Calculated properties

| formula | symmetry | case | theory | remark | result |
|---|---|---|---|---|---|
| Al3Ti | I4/mmm | V_Ti–P complex, P next to 3 Ti and 9 Al, one Al atom moved from its own site to a site of Ti, including the vacancy's formation, P taken from P2 gas, removed Ti referred to the pure element | PBEsol on rescaled r2SCAN geometries | not checked against measurements | solution energy (without zero-point energy) 0.39 eV; solution energy (with zero-point energy from r2SCAN) 0.41 eV |
| NbN | P-6m2 | Ge_N center | PBEsol on r2SCAN geometries | not checked against measurements | solution energy (against bulk Ge and N2) 6.40 eV |
| RuO2 | P4_2/mnm | V_Ru–P complex, P next to 6 O, including the vacancy's formation, P taken from PH3 with release of H2, removed Ru referred to the pure element | RPBE on rescaled r2SCAN geometries | not checked against measurements; run without spin, though r2SCAN would give the crystal moments | solution energy (without zero-point energy) -1.22 eV; solution energy (with zero-point energy from r2SCAN) -1.37 eV |
| NbSi2 | P6222 | Li on Nb's site, rich limits set by the pure elements or spontaneous vacancies, ignoring other compounds | optB86b-vdW on r2SCAN geometries | not checked against measurements | solution energy (Nb-rich, Li from bulk Li) 2.37 eV; solution energy (Si-rich, Li from bulk Li) 0.78 eV |
| W | Pm-3n | Pt_W center, the lowest of the inequivalent sites | optB86b-vdW on r2SCAN geometries | not checked against measurements | solution energy (against bulk Pt) -0.32 eV |
| ZrN | Fm-3m | Cr_Zr center, rich limits set by the pure elements or spontaneous vacancies, ignoring other compounds | r²SCAN | not checked against measurements | solution energy (Zr-rich, Cr from bulk Cr) 2.60 eV; solution energy (N-rich, Cr from bulk Cr) 0.38 eV |
| Pd2Si | P-62m | Ru_Pd center, the lowest of the inequivalent sites, rich limits set by the pure elements or spontaneous vacancies, ignoring other compounds | RPBE on r2SCAN geometries | not checked against measurements | solution energy (Pd-rich, Ru from bulk Ru) 0.73 eV; solution energy (Si-rich, Ru from bulk Ru) -0.27 eV |
| TiSi2 | Fddd | Ar_i center, most stable site, Ar takes a site of Si and pushes that atom out, Ar next to 5 Ti and 10 Si, host Si displaced off the lattice sites, Ar taken from Ar gas | r²SCAN | not checked against measurements; the small cell strains the interstitial, raising its energy | solution energy (without zero-point energy) 8.43 eV; solution energy (with zero-point energy) 8.47 eV |
| AlTa2C | P6_3/mmc | Nb_Ta center | optB86b-vdW on r2SCAN geometries | not checked against measurements | solution energy (against bulk Nb and bulk Ta) -0.04 eV |
| WC | P-6m2 | Os_i center | PBEsol on r2SCAN geometries | not checked against measurements | solution energy (against bulk Os) 11.84 eV |
| TiSi | Pnma | W_Ti center, rich limits set by the pure elements or spontaneous vacancies, ignoring other compounds | PBEsol on r2SCAN geometries | not checked against measurements | solution energy (Ti-rich, W from bulk W) 1.45 eV; solution energy (Si-rich, W from bulk W) -0.26 eV |
| Ta2C | P-3m1 | Ir_i center | optB86b-vdW on r2SCAN geometries | not checked against measurements | solution energy (against bulk Ir) 5.10 eV |